Calculated properties

DFT-HSE06 run on monoclinic LuBiO₄ (lutetium bismuth oxide) (C2/c), (0 1 0) facet, 5.5 Å thin film finished: ionization potential = 8.05 eV
DFT-PBEsol run on monoclinic Hg₆SeTe₅ (P2), neutral Se on the Te site (SeTe) (site 2 of 3), 24-atom supercell, referenced to the pure elements finished: formation enthalpy = -0.10 eV
DFT-HSE06 run on tetragonal Zr-Au-In compound Zr₃Au₂In (P4/mmm) finished: density of states N(E) averaged over approximately EF ± 0.4 eV = 0.724 states/eV per atom
DFT-r2SCAN run on rhombohedral KTlCl₂ (potassium thallium chloride) (R3m), (112̄0) facet, 8.7 Å thin film finished: E_vac − E_CBM = 1.51 eV
DFT-r2SCAN run on trigonal MgCd₇SSe₇ (P3m1), Ga substitutional on Cd (GaCd) (site 6 of 7), 1 of 21 replaced finished: ΔE_sub = 1.14 eV
mBEEF run on orthorhombic Pd-Sn compound PdSn₅ (Fmmm), Bi substitutional on Sn (BiSn) (site 1 of 3), 1 of 20 replaced finished: density of states N(E) averaged over approximately EF ± 0.4 eV = 0.417 states/eV per atom
DFT-r2SCAN run on monoclinic Au-Pd-Sn compound Au₂Pd₃Sn₂ (C2/m), (1 0 0) facet, 9.0 Å thin film finished: calculated E_gap = 0.00 eV
DFT-r2SCAN run on Ti2PdNi2 (P4/mbm), (100) surface, 10.1 Å film finished: density of states N(E) averaged over approximately EF ± 0.2 eV = 0.720 states/eV per atom
DFT-r2SCAN run on SrCa3Rh (P-1), neutral Rh vacancy, 30-atom cell finished: average outward movement of the atoms coordinating the defect site = 0.106 angstrom, maximum atomic displacement in the host lattice = 0.304 angstrom
r2SCAN+D3(BJ)-ATM run on BiAlTe3 (P21/m) finished: harmonic mean of the directional hole effective masses = 0.614 m₀
DFT-PBEsol run on monoclinic Ni₃Si₄ (nickel silicide) (C2/m), (0 1 0) facet, 3.6 Å thin film finished: density of states N(E) averaged over approximately EF ± 0.2 eV = 0.417 states/eV per atom
DFT-HSE06 run on Mg6Ir2Rh (P-3m1) finished: calculated E_gap = 0.00 eV
DFT-r2SCAN run on trigonal MgZn₇S₅Se₃ (P3m1) finished: a-axis lattice constant = 3.900 angstrom, lattice parameter c = 25.63 angstrom
DFT-HSE06 run on Zr6Al2P (P-62m), (10-10) surface, 19.5 Å film (remark: doubtful: it includes the strain energy of another functional's geometry) finished: surface energy = 2.08 J/m²
DFT-r2SCAN run on trigonal In₂Ga₄PAs₅ (P3m1), Pb substitutional on In (PbIn) (next to 1 As and 3 P), 25% Pb-doped (remark: doubtful) finished: net magnetic moment of the simulation cell (spin only) = 0.444 μB, largest local spin magnetic moment μ_spin = 0.114 μB
DFT (LDA) run on orthorhombic Zr₃TiVN₅ (zirconium titanium vanadium nitride) (Imm2) (remark: not the ground state) finished: density of states N(E) averaged over approximately EF ± 0.2 eV = 0.538 states/eV per atom, spin polarization P close to the Fermi level = 22.91 %, largest local spin magnetic moment μ_spin = 1.064 μB